Task: estimate the r2SCAN+rVV10 shifted to the HSE06 gap result for C$_{8}$H$_{8}$Cl$_{2}$N$_{2}$ (space group P2$_{1}$/c).
Answer: photon energy at which the direct absorption coefficient reaches 1 μm⁻¹ 4.31 eV, computed onset–gap separation (E$_{onset}$ − E$_{gap}$) 0.03 eV, photon energy at which the direct absorption coefficient reaches 10 μm⁻¹ 4.42 eV, direct absorption coefficient at 589 nm 0.00 per μm and ideal PCE at 0.5 μm absorber thickness (direct transitions only) 0.0 %